[r2SCAN meta-GGA] Ti3P-type La3Ge [P42/n], (110) surface: work function = 2.60 eV